DFT results

Q: What does DFT-HSE06 give for B_Si-P_Si in beta-N4Si3 (charge -1, spin 1/2, about C1 symmetry, nucleus: N with 1 B at 1.60 Å, 1 P at 1.67 Å and 1 Si at 1.76 Å, 1.67 Å from the atom with the most spin) (remark: this charge is never the stable one)?
A: The principal ¹⁴N hyperfine value (smallest in size) is 56.5 MHz, the principal ¹⁴N hyperfine value (middle in size) is 57.1 MHz, the principal ¹⁴N hyperfine value (largest in size) is 70.0 MHz and the core-polarization part of the isotropic ¹⁴N hyperfine coupling is -2.80 MHz.

Task: estimate the r2SCAN+rVV10 result for polar orthorhombic (Pca21) ZrO2 with Sc on 12.5% of the cation sites and compensating vacancies on 3.12% of the O sites (stress-free, one quasi-random Zr28Sc4O62 cell, uniform polarization reversal through the tetragonal structure) (remark: not checked against measurements; the polar phase is strongly distorted; the path passes a structure below both polar states).
Answer: switching barrier 10.0 meV per formula unit

Q: What does DD-r2SCAN give for C_Si-V_O in low quartz (O2Si) (most stable configuration of each charge state) (remark: depends on the cell's size; not checked against measurements)?
A: The relaxation volume (charge -1, Fermi level at the valence band top) is -25.2 Å³ and the relaxation volume (charge -1, Fermi level at the conduction band bottom) is -45.9 Å³.

Task: estimate the r2SCAN+rVV10 result for a P4mm KNbO3(001) slab between two SrO-terminated SrVO3(001) electrodes held at the same potential (17 cation planes thick, ending in NbO2, cubic perovskite SrVO3 strained to fit the film, abrupt single-domain model, at the interface that the polarization points away from) (remark: not checked against measurements).
Answer: areal density of contacts from the film's Nb to the electrode's Sr 25.4 per nm², shortest length of contacts from the film's Nb to the electrode's Sr 3.51 Å, mean length of contacts from the film's Nb to the electrode's Sr 3.51 Å, areal density of contacts from the film's K to the electrode's Sr 6.3 per nm², shortest length of contacts from the film's K to the electrode's Sr 4.10 Å and mean length of contacts from the film's K to the electrode's Sr 4.10 Å

Q: What does ωB97M-V/C-PCM//B3LYP-D4 give for the transformation of Si(OH)3(CH3) plus H2O2 into Si(OH)3(OCH3) plus H2O under aqueous conditions (purely implicit solvation in pure water, undissociated molecules at 1 M) (remark: checked against only a few measurements)?
A: The Gibbs energy of reaction at 25 °C is -328.7 kJ/mol.

Task: estimate the CCSD(T)//ωB97X-D3(BJ) result for the gas-phase dissociative electron attachment e⁻ + SiCl2(NMe3) → SiCl2⁻ + NMe3 (remark: not checked against measurements).
Answer: thermochemical threshold energy at 0 K 0.05 eV

Q: What does DD-PBE0 give for chlorine substituting for oxygen in amorphous indium zinc oxide with In:Zn = 1:5 (at an O position whose bonds measured 2.00 and 2.11 Å to Zn and 2.15 and 2.21 Å to In before the defect was created) (remark: a learned potential made the glass; not checked against measurements; one site in one model)?
A: The reaction energy of filling the O vacancy (negative if favourable) (from ½Cl2, charge 0 when empty and +1 when filled, Fermi level at the conduction band minimum) is -1.70 eV and the reaction energy of filling the O vacancy (negative if favourable) (from ½Cl2, charge +2 when empty and +1 when filled, Fermi level at the conduction band minimum) is -1.94 eV.

Q: What does rev-vdW-DF2 give for atomic O adsorbate/Mo(321) system?
A: The net Bader charge on the adsorbate is -1.09 e, the work function change on adsorption (one adsorbate per 1.11 nm²) is 0.09 eV and the highest harmonic wavenumber of the adsorbate is 491 cm-1.